Computed values

[r2SCAN+D3(BJ)] H₂TeO₃ in P1: electron effective mass = 0.83 electron masses
[DFT (LDA)] HgCl in I4/mmm, (100) in-plane biaxial strain of -1%: electron effective mass = 0.47 electron masses